Calculated properties

Mn diffusion along the Σ27 (115)[1-10] symmetric tilt grain boundary in fcc Cu / r2SCAN (remark: this method missed its lab check) / migration barrier of the Mn_Cu–V_Cu complex in the [1-10] direction: 0.66 eV / migration barrier of the Mn_Cu–V_Cu complex in the [55-2] direction: 0.99 eV / Mn interstitial(cy) migration barrier along [1-10]: 0.73 eV